First-principles data

Task: estimate the r2SCAN+U result for monoclinic Mn2NbV3O12 [Pm].
Answer: electrons per atom (filled shells, O 2p) 4.8 and band centre from the valence band top (filled shells, O 2p) -3.89 eV

Task: estimate the r2SCAN+rVV10 result for monoclinic C18H17N3O [P21/m].
Answer: electrons per atom (filled shells, N 2p) 3.7 and band centre from the valence band top (filled shells, N 2p) -4.62 eV